formula & symmetry & system & method & remark & substitution energy [eV] \\
\hline
ordered Sn0.25Si0.75 & P3m1, #156 & Ga(Sn) center, 1 out of 9 & r2SCAN & - & -0.4 \\
Hf3Nb5N8 & Pmm2, #25 & C(N) center (site 2 of 4), 1 out of 16 & r2SCAN & doubtful: it includes the strain energy of another functional's geometry & 1.5 \\
In3GaAl2N6 & P1 & O substituting for N (site 2 of 6), 1 in 12 & MACE-MPA-0 (machine-learned potential) & - & -2.7 \\
In2CTe & R3m & P substituting for C, 1 in 7 & WC & doubtful: it includes the strain energy of another functional's geometry & -2.6 \\
corundum (alumina) & - & H(O) center, 1 out of 24 & r2SCAN & doubtful: it includes the strain energy of another functional's geometry & 8.7 \\
nitratine (NaNO3) & R-3c & Ge substituting for N, 1 in 6 & SevenNet-0 (machine-learned potential) & - & -0.8 \\
Sn3SiGe4 & P3m1 & Sb substituting for Si, 1 in 4 & r2SCAN & doubtful: it includes the strain energy of another functional's geometry & 0.0 \\
HfTiSi2 & Pmn21 & Ge substituting for Si (next to 3 Hf, 2 Si and 4 Ti), 1 in 16 & PBEsol & - & 0.4 \\
ordered Ge0.875Si0.125 & P3m1, #156 & Sb(Si) center (site 2 of 2), 1 out of 6 & PBEsol & - & 0.6 \\
Nb2CS2 & R-3m, #166 & P(S) center, 1 out of 14 & PET-OMat-S (machine-learned potential) & doubtful: it includes the strain energy of another functional's geometry & 1.5 \\
lithium disilicate & P2, #3 & B(Si) center, 1 out of 8 & r2SCAN & doubtful: it includes the strain energy of another functional's geometry & 4.0 \\
TaWS2Se2 & P-6m2, #187 & Bi(Se) center, 1 out of 8 & PBE+D3(BJ) & - & 2.1 \\
ordered Cd0.2Zn0.8S0.2Se0.8 & Cm, #8 & Ga(Zn) center (site 1 of 4), 1 out of 12 & PET-OMat-S (machine-learned potential) & - & 1.0 \\
Ta2SSe3 & P3m1 & As substituting for Se (site 3 of 3), 1 in 12 & PET-MAD-S 1.6 (machine-learned potential) & doubtful: it includes the strain energy of another functional's geometry & 1.6 \\
TiPdSi2 & Pmn2_1, #31 & Al(Si) center (next to 4 Pd, 4 Si and 3 Ti), 1 out of 16 & PBE & doubtful: it includes the strain energy of another functional's geometry & -0.7 \\
CdSnSb2 & R3m, #160 & S(Sb) center (next to 1 Cd and 3 Sn), 1 out of 14 & PBE & - & 0.1 \\
In2GaSb3 & P3m1, #156 & Cd(In) center (site 2 of 2), 1 out of 8 & LDA & doubtful: it includes the strain energy of another functional's geometry & 0.5 \\
Ge5Si & P3m1, #156 & Al(Si) center, 1 out of 4 & PET-OMat-S (machine-learned potential) & - & 0.2 \\
ordered Ta0.375Nb0.625N & Pm, #6 & vanadium replacing Nb (site 1 of 5), 1 out of 10 & PET-OMat-S (machine-learned potential) & - & 0.2 \\
LiTi3S6 & P-3m1, #164 & Hf(Ti) center (site 2 of 2), 1 out of 9 & PBE & doubtful: it includes the strain energy of another functional's geometry & -0.6 \\
TaNb2WRu2 & P4mm, #99 & Hf(Ta) center, 1 out of 4 & r2SCAN & - & -0.5 \\
ordered Sn0.5Ge0.5Se2 & I-4, #82 & Ga(Sn) center, 1 out of 5 & PBEsol & doubtful: it includes the strain energy of another functional's geometry & 0.0 \\
ordered W0.5Mo0.5Te2 & P-6m2, #187 & Sb(W) center, 1 out of 4 & rev-vdW-DF2 & - & 2.3 \\
ordered Mg0.5Zn0.5SiN2 & P2_1, #4 & S(N) center (site 2 of 4), 1 out of 16 & PW91 & doubtful: it includes the strain energy of another functional's geometry & 3.8 \\
titanium orthosilicate & Cmmm, #65 & Ta(Ti) center, 1 out of 4 & LDA & - & 0.8 \\
ordered Sn0.5Si0.5C & I-42d, #122 & Ga(Sn) center, 1 out of 8 & PBE & - & 0.4 \\
In5AlAs6 & P1 & Pb substituting for In (site 2 of 5), 1 in 10 & r2SCAN & doubtful & 1.4 \\
beryllium bromide & #15 & Ag replacing Be, 1 in 10 & PET-OMat-S (machine-learned potential) & doubtful: it includes the strain energy of another functional's geometry & 2.6 \\
K2NaCl3 & P-3m1, #164 & O(Cl) center (next to 6 K), 1 out of 12 & SevenNet-l3i5 (machine-learned potential) & - & 2.9 \\
tetragonal germanium dioxide & - & Bi(Ge) center, 1 out of 8 & LDA & doubtful: it includes the strain energy of another functional's geometry & 4.4 \\
scheelite hafnium germanate & - & Cl(O) center, 1 out of 16 & r2SCAN & doubtful: it includes the strain energy of another functional's geometry & 6.0 \\
antifluorite magnesium plumbide & - & In(Mg) center, 1 out of 16 & PBE & - & 0.6 \\